Crystal & Symmetry & Case & Theory & Remark & Result \\
\hline
SbFeO$_{3}$ & R3c & - & HSE06 & - & calculated widest gap near the Fermi level 2.912 eV; calculated gap between filled and empty levels 2.912 eV; largest spin moment on one atom 4.114 μB \\
rock-salt rubidium iodide & - & neutral vacant Rb site, calculated in a cell of 32 atoms & PBE & - & mean outward shift of the defect site's first shell of neighbours 0.114 Å; largest shift of a host atom 0.114 Å \\
cubic barium metastannate & - & - & PBE & - & calculated gap between filled and empty levels 0.000 eV \\
HfLiKN$_{2}$ & P-4m2 & - & PBEsol & - & highest zone-centre vibration of the computed cell 760.2 cm⁻¹ \\
ZrSnS$_{4}$ & - & 2D slab & PBEsol & - & electron affinity 6.29 eV \\
MoVC$_{2}$ & R-3m & (10-10) face, 3.5 Å thick & PBEsol & - & mean distance to the nearest neighbour 2.011 Å; distance between the film's outermost nuclei 2.120 Å; shortest distance between two atoms 1.966 Å \\
BiSbSTe$_{2}$ & R3m & 2D slab, layer number N = 1 & HSE06@PBE & doubtful & ionization energy 5.29 eV \\
moissanite-6H (carborundum) & - & Al substituting for Si (site 1 of 3), substituted fraction x = 1/24 & PBEsol & - & substitution energy 1.79 eV \\
Pt$_{3}$Se$_{4}$Te$_{2}$ & P3m1 & I substituting for Te (site 1 of 2), substituted fraction x = 1/8 & PBE+D3(BJ) & - & lattice constant a 3.878 Å; lattice constant c 14.67 Å; mean distance from the doped site to its 3 nearest neighbours 2.720 Å; change in volume per atom 0.584 % \\
Cs$_{2}$S$_{3}$ (dicesium trisulfide) & Cmc2$_{1}$ & (100) face, 11.4 Å thick & r2SCAN & - & mean distance to the nearest neighbour 2.623 Å; distance between the film's outermost nuclei 10.84 Å; shortest distance between two atoms 2.059 Å \\
D022 Ni$_{3}$V & - & (100) face, 7.1 Å thick & MEAM (force field) & - & surface energy 2.08 J/m² \\
Sn2SiGeO8 & Immm & - & PBEsol & - & hole mass (harmonic mean over directions) 1.335 m_e; shear modulus (Hill average) 113.8 GPa; Young's modulus (Hill average) 292.0 GPa; highest zone-centre vibration of the computed cell 800.4 cm⁻¹; energy of mixing from SnGeO4 and SnSiO4 in the Cmmm structure 2.639 meV/atom \\